Simulation summary

According to r2SCAN, cubic CeRh3 (space group Pm-3m) has a heat of formation of -0.7 eV per atom.

According to r²SCAN+U, cubic SrCu3Zr4O12 (space group Im-3) has a heat of formation of -2.8 eV per atom.

According to r2SCAN, hexagonal Zr3NiIr2Zn3 (space group P-62m) has a heat of formation of -0.7 eV per atom.

According to r2SCAN, tetragonal Ti2TaAuC (space group P4/mmm) has a heat of formation of -0.6 eV per atom.